Calculated properties

With HSE06 ΔSCF on r2SCAN+rVV10 geometries, we obtain for a Cl atom (bonded to Sn; Cl-Sn 2.34 Å) of intact adsorbed SnCl4 on trimethylsilylated α-cristobalite SiO$_{2}$(101) (2.4 OSiMe3/nm², 2.4 OH/nm²) (adsorbed at a surface density of 0.61 × 10¹⁴ per cm²) (remark: not checked against measurements; one of several forms of this termination) a core-level Cl 2p3/2 binding-energy shift (relative to Cl bonded to Sn in gaseous SnCl4) of -2.24 eV.
With r2SCAN, we obtain for Cr substituting for Al at a c-type threading screw dislocation (TSD) in AlN (space group P6$_{3}$mc, hexagonal) (b = [0001], u = [0001], lowest-energy core of those found, linear defect density 1/(10.0 Å)) (remark: this method missed its lab check in Si) a binding energy to the dislocation (positive if they attract, Fermi level 1.18 eV above the valence band) of 1.44 eV and a binding energy to the dislocation (positive if they attract, Fermi level 3.33 eV above the valence band) of 3.12 eV.
Calculations on the gas-phase ligand exchange SiH2I2 + SiCl(CH3)3 → SiHClI2 + SiH(CH3)3 with CCSD(T)//ωB97X-D3(BJ) (remark: not checked against measurements; its basis overbinds saddles with such heavy atoms, so the barrier is probably too low) yield an activation enthalpy at 298 K (from separated reactants, singlet path) of 180.5 kJ/mol.
Calculations on a knocked-on oxygen atom in InGaZnO$_{4}$ (Ga/Zn-ordered layered cell with b shortest and c longest, coordinated by 2 Ga and 2 Zn, 182-atom cell at 0 K, launched roughly opposite one of its bonds (≈3° off), 62° off the closest bond direction, 102° to c, missing the O atom 4.2 Å downrange by 1.0 Å) with r2SCAN molecular dynamics yield a farthest excursion of the struck atom (after a recoil of 11.9 eV) of 2.70 Å, a farthest excursion of the struck atom (after a recoil of 14.3 eV) of 3.04 Å and a farthest excursion of the struck atom (after a recoil of 17.2 eV) of 4.27 Å.